DFT results

AgZn₂GaO₄ (I4̄2m), (100) facet, t_film = 12.0 Å by r²SCAN → ionization potential 7.0 eV
AgNi₂GaF₈ (Cmmm), (100) facet, t_film = 10.0 Å by HISS → ionization potential 7.6 eV
InGa2Al2N5 (I4mm), (110) surface, 8.6 Å film by HSE → ionization potential 4.9 eV
GeO (germanium monoxide), 2D slab by MGGAC → ionization potential 6.5 eV